{"formula": "ScInAl", "sg": "P-6m2, hexagonal", "case": "(11-20)-oriented surface, t_film = 7.0 Å", "xc": "DFT (PBEsol)", "surface energy γ [J/m2]": 1.07}
{"formula": "Fe2Co3Ni4", "sg": "C2/m", "case": "(100) surface, 10.0 Å film", "xc": "DFT (r2SCAN)", "surface energy γ [J/m2]": 2.69}
{"formula": "Ba2YZrO6", "sg": "C2/m, monoclinic", "case": "substitutional Cl impurity at the O site (5-fold site), substituted fraction x = 1/18", "xc": "DFT (PBEsol)", "DOS within ~0.4 eV of EF [states/eV per atom]": 0.769}
{"formula": "B2 HfRu", "sg": "Pm-3m", "case": "(110) surface, 9.1 Å film", "xc": "DFT (r2SCAN)", "mean nearest-neighbour (NN) spacing [Å]": 2.718, "separation of the film's two opposite outermost atomic planes [Å]": 6.826, "smallest interatomic separation [Å]": 2.653}